Computed values

β-Si3N4(10-10) with 4.5 NH2 and 4.5 NH per nm², after adsorbing 4.5 HCl per nm², 1.32 nm² cell | r²SCAN+rVV10 | Q_Bader (mean, before modification) of surface Si that ends up bonded to 1 added Cl 3.21 e | q_Si from Bader analysis, averaged over surface Si with 1 bonded added Cl, after modification 3.17 e | pre-modification average Si–N back-bond distance (bonds that remain unbroken) at surface Si sites that bind 1 added Cl 1.733 Å | mean bond distance from surface Si carrying 1 added Cl to its back-bonded N neighbors, intact bonds, after modification 1.713 Å
4H-SiC(000-1), with one H on each top C atom, after adsorbing 1.0 O per nm², 0.98 nm² cell | r²SCAN+rVV10 (remark: a rebuilt layer, which a real surface needn't reach; on the hexagonally stacked one of this polytype's two terraces) | Q_Bader (mean, before modification) of surface Si that ends up bonded to 1 added O 2.91 e | q_Si from Bader analysis, averaged over surface Si with 1 bonded added O, after modification 2.95 e | pre-modification average Si–C back-bond distance (bonds that remain unbroken) at surface Si sites that bind 1 added O 1.879 Å | mean bond distance from surface Si carrying 1 added O to its back-bonded C neighbors, intact bonds, after modification 1.852 Å
initially bare tetragonal SrTiO3(001), TiO2-ended, after replacing 7.4 O per nm² by S, 1.21 nm² supercell | r²SCAN+rVV10 (remark: a rebuilt layer, which a real surface needn't reach) | Bader charge before modification (mean), lifted surface Sr bonded to 4 added S 1.62 e | ⟨q_Bader⟩ after modification, lifted surface Sr bonded to 4 added S 1.61 e | average length of the intact Sr–O back bonds before surface modification (lifted surface Sr bonded to 4 added S) 2.628 Å | ⟨d(Sr–O)⟩ after modification (unbroken back bonds, lifted surface Sr bound to 4 added S) 2.461 Å
ZrN (100) surface, bare before adsorption, with 7.2 × 10¹⁴ Br atoms/cm² adsorbed, 0.84 nm² supercell | r²SCAN+rVV10 | Q_Bader (mean, before modification) of surface Zr that ends up bonded to 1 added Br 1.99 e | q_Zr from Bader analysis, averaged over surface Zr with 1 bonded added Br, after modification 2.20 e | pre-modification average Zr–N back-bond distance (bonds that remain unbroken) at surface Zr sites that bind 1 added Br 2.268 Å | mean bond distance from surface Zr carrying 1 added Br to its back-bonded N neighbors, intact bonds, after modification 2.296 Å
initially bare rutile SnO2(110), after replacing 4.7 O per nm² by 2 F each, 1.29 nm² cell | r²SCAN+rVV10 (remark: sensitive to the slab's thickness) | Q_Bader (mean, before modification) of surface Sn that ends up bonded to 1 added F 2.53 e | q_Sn from Bader analysis, averaged over surface Sn with 1 bonded added F, after modification 2.65 e | pre-modification average Sn–O back-bond distance (bonds that remain unbroken) at surface Sn sites that bind 1 added F 2.035 Å | mean bond distance from surface Sn carrying 1 added F to its back-bonded O neighbors, intact bonds, after modification 2.090 Å
AlN(0001) with three F for every four top Al atoms, after adsorption of 6.0 HF per nm², 1.00 nm² supercell | r²SCAN+rVV10 (remark: a rebuilt layer, which a real surface needn't reach; the polar slab has an unscreened field) | Q_Bader (mean, before modification) of surface Al that ends up bonded to 1 added F 2.52 e | q_Al from Bader analysis, averaged over surface Al with 1 bonded added F, after modification 2.55 e | avg. length of intact Al–F/Al–N back bonds, before modification, surface Al binding 1 added F 1.877 Å | post-modification mean length of intact back-bonds to F and N at surface Al sites with 1 added F 1.937 Å